DFT results

1. Al<sub>6</sub>WNb in P4/mmm, Zn-for-Al substitution (next to 8 Al and 4 W), 2.08% Zn: r2SCAN DOS within ~0.4 eV of E<sub>F</sub> 0.349 states/eV per atom
2. CrFe in Pm-3m: PBE DOS within ~0.4 eV of E<sub>F</sub> 1.540 states/eV per atom, spin polarization near the Fermi level 58.25 %, maximum spin magnetic moment on a single atom 1.333 μ_B, isotropically averaged Drude plasma energy 5.439 eV, (ρλ)_avg over directions 5.205 10⁻¹⁶ Ω m²